Simulation summary

Pt7In in Fm-3m
functional: LDA
E_f: -0.2 eV per atom